Simulation summary

We ran optB88-vdW on a neutral zinc vacancy in ZnAl in P4/nmm (simulation box of 32 atoms) (remark: doubtful) and found that its electronic DOS in a window of about ±0.4 eV centered on the Fermi energy is 0.356 states/eV per atom.
We ran rev-vdW-DF2 on a neutral Ir-on-In antisite in ZrIr2In in P4/mmm (32-atom cell) and found that its electronic DOS in a window of about ±0.4 eV centered on the Fermi energy is 0.371 states/eV per atom.
We ran DFT-LDA on Ni₃PdPt₄Sn₄ in Cm and found that its electronic DOS in a window of about ±0.4 eV centered on the Fermi energy is 0.502 states/eV per atom.
We ran HISS on a neutral zinc-on-platinum antisite in ScPt₂Zn₃ in P6/mmm (simulation box of 36 atoms) and found that its electronic DOS in a window of about ±0.4 eV centered on the Fermi energy is 0.380 states/eV per atom.
We ran r2SCAN meta-GGA on ScIrGa in Pnma and found that its electronic DOS in a window of about ±0.4 eV centered on the Fermi energy is 0.503 states/eV per atom.
When HfZr6Ti5Fe2Se4 in Cm is calculated with r2SCAN+rVV10, the electronic DOS in a window of about ±0.4 eV centered on the Fermi energy is 0.713 states/eV per atom and the enthalpy of mixing ΔH_mix from the P31m end members Hf₃Zr₃FeSe₂ and Zr₃Ti₃FeSe₂ is 13.70 meV/atom.
We ran DFT (PBEsol) on a neutral palladium-on-gold antisite in Pd₂AuAg₂In₂ in C2/m (simulation box of 28 atoms) and found that its electronic DOS in a window of about ±0.4 eV centered on the Fermi energy is 0.340 states/eV per atom.
When MnRhPt6 in I4/mmm is calculated with r2SCAN meta-GGA, the electronic DOS in a window of about ±0.4 eV centered on the Fermi energy is 1.054 states/eV per atom and the max. atomic spin moment m_s is 4.248 Bohr magnetons.
We ran DFT (PBEsol) on ZrMnPt2 in P4/mmm and found that its electronic DOS in a window of about ±0.4 eV centered on the Fermi energy is 0.594 states/eV per atom, its spin polarization P close to the Fermi level is -64.98 % and its max. atomic spin moment m_s is 3.029 Bohr magnetons.
We ran HSE06 hybrid DFT on substitutional mercury on the indium site in BaInO₃ in Pm3̄m (on 1 of 7 sublattice sites) and found that its electronic DOS in a window of about ±0.4 eV centered on the Fermi energy is 0.482 states/eV per atom.
We ran r2SCAN meta-GGA on substitutional lanthanum on the strontium site in SrY₃Zn₄ in P4/mmm (on 1 of 4 sublattice sites) and found that its electronic DOS in a window of about ±0.4 eV centered on the Fermi energy is 0.743 states/eV per atom.
When ordered Mg₀.₅Zn₀.₅Ag in Fm3̄m is calculated with DFT-LDA, the electronic DOS in a window of about ±0.4 eV centered on the Fermi energy is 0.270 states/eV per atom.
When substitutional bromine on the arsenic site in NiAs-type AlAs (on 1 of 24 sublattice sites) is calculated with r2SCAN meta-GGA, the electronic DOS in a window of about ±0.4 eV centered on the Fermi energy is 0.120 states/eV per atom.
When substitutional tungsten on the scandium site (8-fold site) in Sc₃CoCu₂ in Cmmm (16.7% W-doped) is calculated with HSE12, the electronic DOS in a window of about ±0.4 eV centered on the Fermi energy is 0.365 states/eV per atom, the spin polarization P close to the Fermi level is 7.72 %, the cell spin magnetic moment is 1.664 Bohr magnetons and the max. atomic spin moment m_s is 1.780 Bohr magnetons.
When P substituting for As in BaInAs in Pnma (12.5% P) is calculated with r2SCAN meta-GGA, the electronic DOS in a window of about ±0.4 eV centered on the Fermi energy is 0.171 states/eV per atom.
We ran HSE06 hybrid DFT on a neutral B-on-Pd antisite (13-fold site) in CaYPd8B2 in P-31m (36-atom cell) and found that its electronic DOS in a window of about ±0.4 eV centered on the Fermi energy is 0.251 states/eV per atom.
When a neutral rhodium vacancy (site 3 of 3) in Rh₅Pt₂ in I4/mmm (simulation box of 35 atoms) is calculated with r2SCAN meta-GGA, the electronic DOS in a window of about ±0.4 eV centered on the Fermi energy is 1.387 states/eV per atom.
When ordered Hf₀.₅Ti₀.₅NbO₄ in Pm is calculated with HSE06 hybrid DFT, the electronic DOS in a window of about ±0.4 eV centered on the Fermi energy is 0.129 states/eV per atom.
When Cs₄TlBi₃ in Pmm2 is calculated with DFT-LDA, the electronic DOS in a window of about ±0.4 eV centered on the Fermi energy is 0.458 states/eV per atom.
We ran DFT (PBEsol) on Ge substituting for Al (next to 4 Al, 2 Ir and 6 Pt) in IrPt2Al3 in Fmmm (1 in 12) and found that its electronic DOS in a window of about ±0.4 eV centered on the Fermi energy is 0.257 states/eV per atom.
We ran DFT (PBEsol) on neutral hydrogen in an interstitial position in Ba₂Pd₃Ga₄Sn in C222 (simulation box of 30 atoms) and found that its electronic DOS in a window of about ±0.4 eV centered on the Fermi energy is 0.489 states/eV per atom.
We ran r2SCAN meta-GGA on a neutral hafnium vacancy (next to 2 C and 3 N) in Hf₈C₄N₃ in C2/m (simulation box of 30 atoms) and found that its electronic DOS in a window of about ±0.4 eV centered on the Fermi energy is 0.210 states/eV per atom.
When LaCoPb₂Si in Fmm2 is calculated with DFT (PBEsol), the electronic DOS in a window of about ±0.4 eV centered on the Fermi energy is 0.418 states/eV per atom, the G_H is 39.97 GPa, the aggregate Young's modulus Y (VRH) is 102.9 GPa, the isotropic Poisson ratio (VRH) is 0.287, the isotropic aggregate V_P is 3.747 km s⁻¹ and the v_t (polycrystal) is 2.047 km s⁻¹.
We ran rMS-RPBEl on a neutral tungsten vacancy (site 1 of 2) in Nb₅W₃ in P4/mmm (simulation box of 32 atoms) and found that its electronic DOS in a window of about ±0.4 eV centered on the Fermi energy is 0.894 states/eV per atom.